Formula  System  Method  Result
alpha-aluminium oxide  vacancy on the O sublattice paired with a Ca dopant on an Al site, charge +2, spin 1/2, about C1 symmetry  PBEsol on HSE06 geometries  total spin population on the Al atoms -0.01 electrons; total spin population on the Ca atoms 0.00 electrons; total spin population on the O atoms 1.01 electrons
aluminum nitride (AlN)  Sc dopant on an Al site paired with an O dopant on a N site, charge 0, spin 1/2, about C1 symmetry  PBEsol on HSE06 geometries  total spin population on the Al atoms 0.36 electrons; total spin population on the N atoms 0.25 electrons; total spin population on the O atoms 0.07 electrons; total spin population on the Sc atoms 0.32 electrons